Calculated properties

According to PBEsol, CsMg4As3 (P4/mmm) (remark: doubtful) has a static dielectric constant κ of 14.1.
At the r2SCAN level, K$_2$TeBr$_4$I$_2$ (I4/m, No. 87) shows a static dielectric constant κ of 9.1.